Simulation summary

We ran r²SCAN on Cs₂GeICl₃ (space group Pnma) and found that its elastic shear modulus is 5 GPa and its Young's modulus is 14 GPa.